gaseous SbCl2(OiPr) (name: dichloro(isopropoxo)antimony) was studied in binary-encounter-Bethe (BEB) theory on G0W0 levels//ωB97X-D3(BJ) (remark: not checked against measurements), where its total electron-impact ionization cross section at 12 eV equals 0.421 Å², its total electron-impact ionization cross section at 15 eV equals 2.91 Å², its total electron-impact ionization cross section at 20 eV equals 7.95 Å², its total electron-impact ionization cross section at 30 eV equals 15.0 Å², its total electron-impact ionization cross section at 50 eV equals 20.4 Å² and its total electron-impact ionization cross section at 70 eV equals 21.4 Å².
Within binary-encounter-Bethe (BEB) theory on G0W0 levels//ωB97X-D3(BJ), gaseous MoO2Cl2(OH2) (name: aquadichlorodioxomolybdenum) (remark: not checked against measurements) is found to have a total electron-impact ionization cross section at 12 eV of 0.0361 Å², a total electron-impact ionization cross section at 15 eV of 1.55 Å², a total electron-impact ionization cross section at 20 eV of 5.12 Å², a total electron-impact ionization cross section at 30 eV of 10.2 Å², a total electron-impact ionization cross section at 50 eV of 14.7 Å² and a total electron-impact ionization cross section at 70 eV of 16.0 Å².
gaseous HfO(OH)2 (name: dihydroxooxohafnium) was studied in binary-encounter-Bethe (BEB) theory on G0W0 levels//ωB97X-D3(BJ) (remark: not checked against measurements), where its total electron-impact ionization cross section at 12 eV equals 0.385 Å², its total electron-impact ionization cross section at 15 eV equals 1.76 Å², its total electron-impact ionization cross section at 20 eV equals 3.96 Å², its total electron-impact ionization cross section at 30 eV equals 6.94 Å², its total electron-impact ionization cross section at 50 eV equals 9.66 Å² and its total electron-impact ionization cross section at 70 eV equals 10.5 Å².
Within binary-encounter-Bethe (BEB) theory on G0W0 levels//ωB97X-D3(BJ), gaseous ZrCl3(OiPr) (name: trichloro(isopropoxo)zirconium) (remark: not checked against measurements) is found to have a total electron-impact ionization cross section at 12 eV of 0.153 Å², a total electron-impact ionization cross section at 15 eV of 2.95 Å², a total electron-impact ionization cross section at 20 eV of 8.69 Å², a total electron-impact ionization cross section at 30 eV of 16.6 Å², a total electron-impact ionization cross section at 50 eV of 23.0 Å² and a total electron-impact ionization cross section at 70 eV of 24.3 Å².